{"compound": "reaction H2* + Cl* → HCl* + H* on Sc/Si-terminated ScSi(010) (axes c < a < b)", "method": "harmonic transition-state theory on RPBE//rev-vdW-DF2", "remark": "freeing the products takes more than this barrier; probably too high; no saddle, and the path may rise further; a reactant or product has no intact minimum", "log10 of the forward rate constant in s⁻¹ (200 °C, per site at unit coverages)": -6.7, "log10 of the forward rate constant in s⁻¹ (300 °C, per site at unit coverages)": -3.2, "log10 of the forward rate constant in s⁻¹ (400 °C, per site at unit coverages)": -0.7}
{"compound": "reaction NiCp(NO)* → Ni(NO)* + (Cp)* on Ni-terminated δ-Ni2Si(100) (axes b < a < c) precovered with 3.8 Cl per nm²", "system": "A = 1.05 nm²", "method": "harmonic transition-state theory on r²SCAN+rVV10//rev-vdW-DF2", "remark": "the same calculation in rev-vdW-DF2 missed its lab check on clean surfaces' barriers; the layer rearranges into a higher form than its reference, and a lower one may exist; an adsorbate's ring lies on the surface, and has nearly left its metal; the barrier may be too high, as the path starts above the reactants' lowest state; may be too fast, as any rise to the separated fragments isn't counted", "log10 of the forward rate constant in s⁻¹ (200 °C)": -0.9, "log10 of the forward rate constant in s⁻¹ (300 °C)": 1.7, "log10 of the forward rate constant in s⁻¹ (400 °C)": 3.5}
{"compound": "the reaction SiH3Cl* → SiH2Cl* + H* on Si-terminated tetragonal MoSi2(112) precovered with 5.6 I per nm²", "system": "1.24 nm² cell", "method": "harmonic transition-state theory on optB88-vdW//rev-vdW-DF2", "remark": "the same calculation in rev-vdW-DF2 missed its lab check on clean surfaces' barriers; the surface itself rearranges; the layer rearranges into a higher form than its reference, and a lower one may exist; the search may have missed a lower arrangement of the layer", "log10 of the forward rate constant in s⁻¹ (200 °C)": -1.5, "log10 of the forward rate constant in s⁻¹ (300 °C)": 0.7, "log10 of the forward rate constant in s⁻¹ (400 °C)": 2.3, "log10 of the reaction probability per collision from the gas (300 °C, if the layer doesn't block it)": -11.8}
{"compound": "elementary step Al(CH3CH(CH2)CH3)Cl2* → Cl* + Al(CH3CH(CH2)CH3)Cl* on the Al termination of Ni2Al3(10-11)", "method": "harmonic transition-state theory on rev-vdW-DF2", "remark": "this method missed its lab check on barriers", "log10 of the forward rate constant in s⁻¹ (200 °C)": 9.0, "log10 of the forward rate constant in s⁻¹ (300 °C)": 9.7, "log10 of the forward rate constant in s⁻¹ (400 °C)": 10.3, "log10 of the backward rate constant in s⁻¹ (300 °C, per site at unit coverages)": 10.5, "log10 of the reaction probability per collision from the gas (300 °C)": 0.0}
{"compound": "reaction Hf(N(CH3)2)2(NH3)* → Hf(HN(CH3)2)(N(CH3)2)(NH2)* on Hf/N-terminated HfN(100)", "method": "harmonic transition-state theory on optB88-vdW//rev-vdW-DF2", "remark": "the same calculation in rev-vdW-DF2 missed its lab check on barriers; further bonds break past the saddle", "log10 of the forward rate constant in s⁻¹ (200 °C)": 2.9, "log10 of the forward rate constant in s⁻¹ (300 °C)": 4.5, "log10 of the forward rate constant in s⁻¹ (400 °C)": 5.7, "log10 of the backward rate constant in s⁻¹ (300 °C)": 4.8}
{"compound": "AlH2(Cp)* → AlH2* + (Cp)* on Al/Rh-terminated RhAl(110)", "method": "harmonic transition-state theory on RPBE//rev-vdW-DF2", "remark": "an adsorbate's ring lies on the surface, and has nearly left its metal", "log10 of the forward rate constant in s⁻¹ (200 °C)": 11.0, "log10 of the forward rate constant in s⁻¹ (300 °C)": 11.5, "log10 of the forward rate constant in s⁻¹ (400 °C)": 11.9}
{"compound": "elementary step CF3C(O)O* → CF2C(O)O* + F* on F-covered Ir(111) with 7.8 preadsorbed F atoms per nm²", "system": "A = 1.03 nm²", "method": "harmonic transition-state theory on optB88-vdW//rev-vdW-DF2", "remark": "the same calculation in rev-vdW-DF2 missed its lab check on clean surfaces' barriers", "log10 of the forward rate constant in s⁻¹ (200 °C)": -0.7, "log10 of the forward rate constant in s⁻¹ (300 °C)": 1.6, "log10 of the forward rate constant in s⁻¹ (400 °C)": 3.3, "log10 of the backward rate constant in s⁻¹ (300 °C, per site at unit coverages)": 9.6}
{"compound": "H2* → 2 H* on the (100) facet of RuAl, Al-terminated and precovered with 5.6 I per nm²", "system": "A = 1.07 nm²", "method": "harmonic transition-state theory on r²SCAN+rVV10//rev-vdW-DF2", "remark": "the same calculation in rev-vdW-DF2 missed its lab check on clean surfaces' barriers; a stray imaginary mode, so a lower structure may lie near", "log10 of the forward rate constant in s⁻¹ (200 °C)": 0.7, "log10 of the forward rate constant in s⁻¹ (300 °C)": 2.2, "log10 of the forward rate constant in s⁻¹ (400 °C)": 3.2}